Simulation summary

When hexagonal Laves phase MgIr2 is calculated with r²SCAN, the shear modulus is 63 GPa and the Young's modulus is 173 GPa.

We ran r2SCAN+rVV10 on NaNi2AlO6 (space group C2/m) and found that its shear modulus is 49 GPa and its Young's modulus is 125 GPa.

We ran PBE on NbMn2As (space group Fm-3m) and found that its shear modulus is 69 GPa and its Young's modulus is 187 GPa.

When yttrium diselenide (YSe2) (space group P2_1/c) is calculated with r²SCAN, the shear modulus is 42 GPa and the Young's modulus is 107 GPa.

When lithium chromium oxide (LiCrO2) (space group I4_1/amd) is calculated with r²SCAN, the shear modulus is 124 GPa and the Young's modulus is 296 GPa.

We ran r2SCAN+rVV10 on BaTaO2F3 (space group P4/nmm) and found that its shear modulus is 61 GPa and its Young's modulus is 146 GPa.

We ran PBE on LaCoGe (space group I4_1md) and found that its shear modulus is 28 GPa and its Young's modulus is 76 GPa.

When Pt2RhSi (space group P4/mmm) (spin polarization neglected) is calculated with r²SCAN, the shear modulus is 112 GPa and the Young's modulus is 294 GPa.

We ran r2SCAN+rVV10 on tetragonal thallium indium ditelluride and found that its shear modulus is 16 GPa and its Young's modulus is 40 GPa.

When TiV3C4 (space group I4/mmm) is calculated with r²SCAN, the shear modulus is 218 GPa and the Young's modulus is 530 GPa.

We ran r²SCAN on h-tungsten trioxide (space group P6/mmm) and found that its shear modulus is 123 GPa and its Young's modulus is 304 GPa.

We ran PBE on tantalum nitride (TaN) (space group P-62m) and found that its shear modulus is 184.9 GPa and its Young's modulus is 462 GPa. When TaN (P-62m) is measured, the Young's modulus is 575.65 GPa (ε, 293 K).

When GdNb2Mo2H5 (space group I4/mmm) is calculated with r²SCAN, the shear modulus is 68 GPa and the Young's modulus is 178 GPa.

When basic mercuric sulfate (Hg3O2(SO4)) (space group P-1) is calculated with r2SCAN+rVV10, the shear modulus is 18 GPa and the Young's modulus is 48 GPa.

When LaPrFe2O6 (space group Pmc2_1) is calculated with r2SCAN+U, the shear modulus is 85 GPa and the Young's modulus is 219 GPa.

We ran r2SCAN+U on corundum-type cobalt(III) oxide and found that its shear modulus is 172.3 GPa and its Young's modulus is 428 GPa.